Computed values

| formula | space group | system | functional | remark | energy relative to the WC-type phase [meV per atom] |
|---|---|---|---|---|---|
| MoP | P6_3/mmc | initial symmetry P63/mmc | revTPSS | doubtful: it includes the strain energy of another functional's geometry | 20.88 |
| NNb | P6_3mc | - | GGA-PBEsol | doubtful: it includes the strain energy of another functional's geometry | 449.8 |